Compound & Symmetry & Method & Remark & Mixing enthalpy with respect to Fm-3m MgO and Fm-3m MgSe [meV/atom] \\
\hline
cubic Mg4SeO3 & Pm-3m & LDA & doubtful: the cell and its end members may not have kept one structure & 536.7 \\
cubic Mg4Se3O & Pm-3m & LDA & doubtful: the cell and its end members may not have kept one structure & 359.0 \\